Q: What does r²SCAN give for Fe3 S4 Tl2 in No. 72 (remark: With all its spins parallel, the crystal lies 136 meV per spin above this order in r2SCAN, which is far more than in the model. So its spins don't follow the model, and none of these values can be relied on)?
A: The Curie Weiss temperature is -176 K.

Task: estimate the r²SCAN result for Co1 Ge1 La1 N1 in No. 129.
Answer: formation energy -0.86 eV/atom

Q: What does r2SCAN+U+rVV10 give for Br12 C1 Ti6 in No. 2?
A: The magnetic moment is 0.00 μB/atom.

Task: estimate the r2SCAN+U result for Cr3 Ga1 Li4 O8 in No. 10.
Answer: magnetic moment 0.00 μB/atom

Q: What does r2SCAN+rVV10 give for Cs3Pb2PaTe6 in C2/m?
A: The mean Bader basin volume (Cs) is 40.8 Å³, the mean Bader basin volume (Pb) is 28.4 Å³, the mean Bader basin volume (Pa) is 22.6 Å³ and the mean Bader basin volume (Te) is 48.4 Å³.

Task: estimate the r2SCAN+rVV10 result for Cu2 P2 Rb1 S6 in No. 2.
Answer: energy above hull 88 meV/atom, cohesive energy 3.63 eV/atom and density 2.87 g/cm³

Q: What does r2SCAN+rVV10 give for Br2 Cl2 In2 Pb1 in No. 12?
A: The field gradient Vzz (Br) is 12.0 ×10²¹ V/m², the field gradient's asymmetry (Br) is 0.15, the quadrupole coupling size (Br) is 89.5 MHz, the highest NQR line (Br) is 44.9 MHz, the field gradient Vzz (Cl) is -5.17 ×10²¹ V/m² and the field gradient's asymmetry (Cl) is 0.51.

Q: What does HSE06 give for CsPdTe in C2/m?
A: The calculated band gap with spin-orbit coupling is 0.00 eV.

Task: estimate the HSE06 result for β-gallium dibromide.
Answer: calculated band gap 4.13 eV

Task: estimate the r2SCAN+U result for As1 Ca1 Co1 F1 O4 in No. 15.
Answer: gap slope with pressure 11.8 meV/GPa, calculated gap slope with log volume -1.06 eV, calculated least direct gap slope with log volume -1.12 eV, log moment slope with log volume 0.02 and hydrostatic bulk modulus 89.9 GPa

Q: What does r²SCAN give for Ga3 Pd4 in No. 148?
A: The elastic constant (C15) is -27.1 GPa.

Q: What does HSE06 give for Tl3Ce3SnS8 in R-3m?
A: The calculated least direct gap is 0.60 eV.

Task: estimate the r²SCAN result for Sc4Pt3Ge in R-3m.
Answer: nearest neighbours (Sc–Pt) 2.80 Å and nearest neighbours (Sc–Ge) 2.88 Å

Task: estimate the r2SCAN+rVV10 result for RbAs2S4 in P-1.
Answer: volume 24.9 Å³/atom

Q: What does r2SCAN+rVV10 shifted to the HSE06 gap give for Cl4 F1 Fr1 in No. 12?
A: The calculated onset above band gap is 0.04 eV, the onset of direct absorption at 10 per μm is 3.94 eV, the direct absorption at 589 nm is 0.00 per μm and the efficiency of an ideal solar cell 0.5 μm thick by direct absorption is 0.1 %.

Q: What does r²SCAN give for B6 Ta2 Ti3 in No. 65?
A: The mean interband ε2 from 800 to 2500 nm is 26.